First-principles data

[DD-PBE0] nitrogen substituting for oxygen in amorphous indium gallium oxide with In:Ga = 1:2, EF at CBM, vs. ½N₂ and ½O₂, original O-site coordination: 1 Ga (1.78 Å) + 2 In (2.05, 2.12 Å) (remark: a learned potential made the glass; not checked against measurements, and a related check on crystals missed; a single hole may be bound too weakly; one site in one model): E_form, charge state 0 = 4.68 eV
[r2SCAN meta-GGA] AlN₂Ti (I4₁/amd, tetragonal), Hᵢ, other low-energy H position, CN = 1 (N), 1.00 Å to the nearest regular N lattice site: H vibrational energy ħω (lowest of three modes, frozen host lattice) = 143 meV, intermediate ħω of the three localized H modes in a rigid host lattice = 153 meV, highest vibrational mode energy ħω of H (host atoms fixed) = 342 meV
[scalar-relativistic r²SCAN] isolated neutral Al–Zn diatomic system, pair potential normalized to the Coulomb repulsion of the bare nuclei, lowest electronic state obtained (remark: not checked against measurements): screening function χ at an internuclear separation of 0.5 Å = 0.0684, screening function χ at an internuclear separation of 0.6 Å = 0.0480, screening function χ at an internuclear separation of 0.7 Å = 0.0336, screening function χ at an internuclear separation of 0.8 Å = 0.0225, screening function χ at an internuclear separation of 0.9 Å = 0.0152, screening function χ at an internuclear separation of 1 Å = 0.0106
[rev-vdW-DF2 on r²SCAN+rVV10 geometries] one Ni atom on free-standing monolayer 1H-MoSe2 with O in place of one Se of the upper face (remark: not checked against measurements; the path crosses beside the opening; a trap on the path costs more to leave): energy barrier for penetration through the sheet from above, measured from the landing site = 0.92 eV, penetration barrier from below, relative to the landing site = 1.24 eV
[DLPNO-CCSD(T)/CBS//B3LYP-D4 plus ωB97M-V/SMD solvation] breaking of the silicon-silicon bond in Si(OH)₃-SiH₃ (a molecular model of silicon) by the F⁻ ion in water, 4 additional explicit water molecules, 1 M etchant, associative mechanism (remark: this method missed its lab check): Gibbs free energy of the product complex relative to the separated reactants at 25 °C = -91.3 kJ mol⁻¹
[DFT (PBEsol)] anti-CdI2-type tantalum hemicarbide: unit-cell edge length a = 3.095 Å, c = 4.921 Å; vs lab value: a = 3.097, c = 4.94 Å
[ωB97X-D3(BJ)] gaseous SiEt(NMe2)2, name: bis(dimethylamido)(ethyl)silicon: zero-point vibrational energy (ZPVE) = 6.337 eV
[r²SCAN ΔSCF on r²SCAN+rVV10 geometries] bare (110) face of RuAl, N atom (bonded to 3 C and Al) of intact adsorbed AlH3(NMe3), areal coverage of 1.00 per square nanometer (remark: not checked against measurements; partly dissociated, with a bond stretched by over 18%; the hole is probably overscreened in this small cell): core-level N 1s binding-energy shift (relative to N bonded to 3 C and Al in gaseous AlH3(NMe3), after adding the adsorbate-free surface's work function) = -0.76 eV, final-state (screening) part of the N 1s shift (relative to N bonded to 3 C and Al in gaseous AlH3(NMe3), after adding the adsorbate-free surface's work function) = -1.71 eV
[DFT-LDA] Be-doped layered hexagonal ZnO (8.33% of cation sites, layers held flat), fully relaxed Zn₄₄Be₄O₄₈ supercell, one special quasi-random structure (remark: the same calculation in HSE06 missed its lab check): theoretical band gap (counting any defect levels) = 1.29 eV
[r2SCAN meta-GGA] polar orthorhombic (Pca21) ZrO2 with Si on 6.25% of the cation sites, with the dopants filling adjacent cation planes in turn, normal to the polar phase's b axis, stress-free, Zr30Si2O64 cell, lowest unconstrained path found for polarization reversal in 32 formula units (remark: not checked against measurements): polarization switching barrier = 50.7 meV per formula unit
[HSE06 on r²SCAN+rVV10 geometries] bilayer of WSSe (S-W-Se from the bottom) on MoSSe (S-Mo-Se from the bottom) in AbA BcB stacking, stacking listed bottom to top, anions in uppercase, layers strained to a common in-plane lattice constant (remark: not checked against measurements): theoretical band gap = 1.60 eV
[ωB97M-V/C-PCM//B3LYP-D4] Ti–N bond breaking by HF₂⁻(aq) in the Ti(OH)₃-NHTi(OH)₃ cluster model of an oxidized Ti nitride surface, 3 added explicit waters, c(etchant) = 1 mol/L, via initial addition of the new group to the metal (remark: this method missed its lab check; includes the metal's uptake of water; the metal may hold too few waters; forms with a further bridge, which can be much lower, were left out): Gibbs free energy of the product complex relative to the separated reactants at 25 °C = -121.8 kJ mol⁻¹
[HISS] interstitial H near the interface of amorphous Al2O3 on amorphous In3GaZn2O8, 0.5 Å into the amorphous In3GaZn2O8 from interface 1, bonded to 1 O at charge +1, bonded to 1 Ga + 1 Zn at charge -1, Fermi level at the VBM of amorphous In3GaZn2O8, against H2 molecules (remark: one site in one model; not checked against measurements): E_form(q = +1) = -3.91 eV, E_form(q = 0) = 2.37 eV, E_form(q = -1) = 4.93 eV
[B3LYP-D4/C-PCM] transition state in the aqueous cleavage of the Ge-H bond of Ge(GeH3)3-H (a cluster model of germanium) by HF, 3 further explicit waters, etchant at 1 mol/L, direct path with no adduct; at this point: Ge-F forms, Ge-H breaks and H transfer: interatomic distance r(Ge-H) for the bond to the departing group = 1.786 Å, absolute value of the imaginary frequency = 1073 cm⁻¹, incipient Ge–F bond length = 2.127 Å, ∠(incoming group···central atom–leaving group) = 179 degrees
[RPBE on r²SCAN geometries] Ga on Ti's site in amorphous Ti42C17N41, mean over sites (remark: not checked against measurements; a learned potential made the glass): substitutional formation energy referenced to bulk Ga and bulk Ti = 3.62 eV
[a mean-field microkinetic model on rev-vdW-DF2 (worse than guessing on published processes)] thermal ALD of Mo on Mo(110) from Mo(N(CH3)2)4, then chd, doses: 10 Pa for 2 s then 100 Pa for 10 s, with 5 s purges, chd: 1,3-cyclohexadiene (remark: this model missed its lab check; the model has no sink for the precursor's carbon, so any that stays limits growth; saturation is unsure, as dense layers rebuild the surface; no growth of Mo, with solid C favoured; that may be false, as this functional puts deposition too far uphill): net areal density of Mo atoms added per cycle at 100 °C = 0.00 atoms/nm², net areal density of Mo atoms added per cycle at 200 °C = 0.00 atoms/nm², net areal density of Mo atoms added per cycle at 300 °C = 0.00 atoms/nm², net areal density of Mo atoms added per cycle at 400 °C = 0.00 atoms/nm²
[RPBE//rev-vdW-DF2] formation of Al(CH₃CH(CH₂)CH₃)3* and Cl* from Al(CH₃CH(CH₂)CH₃)3Cl* on the Al₃Ti(110) slab terminated by Al atoms (remark: only an estimate, as no saddle converged): forward activation barrier from the adsorbed reactant = 0.36 eV
[r²SCAN on r²SCAN+rVV10 geometries] N in place of O at the head-to-tail 90° domain wall on (011) in polar orthorhombic (Pca21) HfO2, a twin that exchanges b and c, by the operation (a,c,b), charge -1, defect at (0.25, 0.75, 0.75) of the non-polar parent's cell, 3-fold O site, one defect per 74 Å² of wall, wall moving with oxygen staying in its cation tetrahedron (remark: not checked against measurements): DW migration barrier, defect-free, same wall area = 0.064 eV
[DD-PBE0 on HSE06 geometries] m-hafnium dioxide, Ta(Hf), charge -1, spin 1, about C1 symmetry, nucleus: O with 3 Hf at 2.12 to 2.24 Å and 1 Ta at 2.21 Å, 2.21 Å from the atom with the most spin: isotropic hyperfine parameter a for ¹⁷O = 0.84 MHz, anisotropic part b of the ¹⁷O hyperfine interaction (A∥ = a_iso + 2b) = -2.66 MHz, eQV_zz/h at the ¹⁷O nucleus = -1.01 MHz, ∫(ρ↑ − ρ↓) dV over the atom's Voronoi cell = 0.073 electrons
[ωB97X-D3(BJ)] gaseous BMe2Br⁻, doublet, anion of: bromodimethylborane (remark: the ion is at best metastable): net Hirshfeld charge on the B atom = -0.14 e, Hirshfeld charge on each CH3 ligand = -0.25 e, net Hirshfeld charge on the Br atom = -0.35 e, spin population (Hirshfeld) of the boron atom = 0.65, Hirshfeld Nα − Nβ for each methyl ligand = 0.13, spin population (Hirshfeld) of the bromine atom = 0.09
[r2SCAN meta-GGA] AlN (aluminum nitride) (P6₃mc, hexagonal), ordered alloy with B on 1 of 4 Al sites, wurtzite phase, neutral Al₃BN₄ cell with P3m1 symmetry, B ordered in complete (0001) layers: average lattice constant a (per host unit cell) = 2.993 Å, mean c lattice constant per host cell = 4.817 Å, (V_alloy − V_host) per B atom = -8.3 Å³
[DFT (PBEsol)] WSi₂ (tungsten disilicide) (I4/mmm, tetragonal), C11b crystal, one-dimensional strain along the normal to (001), laterally clamped (remark: not checked against measurements; in r2SCAN an instability sets in before the peak): ideal strength under uniaxial strain (first maximum of the true stress) = 38.3 GPa, critical engineering strain εc at peak tensile stress = 18 %
[HSE06 hybrid DFT] Ga dangling bond (backed by three N) with added H near the interface of SiO2 on the polar faces of Al0.25Ga0.75N, in Al₀.₂₅Ga₀.₇₅N, 0.5 Å from the metal-polar Al₀.₂₅Ga₀.₇₅N(0001)/SiO₂ interface (no. 1) (remark: one site in one model): net spin magnetic moment in charge state 0 = 0.00 Bohr magnetons
[transition-state theory on optB88-vdW//r²SCAN+rVV10 (no better than guessing on published processes)] clean TiN(100) versus amorphous HfO₂ with a surface OH density of 6.7 per nm², initial uptake of tetrakis(dimethylamido)hafnium after the inhibitor (dimethylamino)trimethylsilane (100 Pa; a full layer wherever it stays), 10 Pa precursor partial pressure (remark: r2SCAN+rVV10 missed its lab check on sticking probabilities; first steps on ideal surfaces, not a film's selectivity; one patch of a glass that a learned potential made; the limits are for a further step that takes 1 s or no time; this approach missed its lab check on selectivity; uptake on HfO2 is rough; uptake on TiN(100) may be too high): lower limit of log10(uptake rate on TiN(100) / uptake rate on HfO₂) at 150 °C = 1.2, lower limit of log10(uptake rate on TiN(100) / uptake rate on HfO₂) at 250 °C = 3.1, upper-bound log10 uptake-rate ratio TiN(100)/HfO₂ at 150 °C = 14.2, upper-bound log10 uptake-rate ratio TiN(100)/HfO₂ at 250 °C = 13.4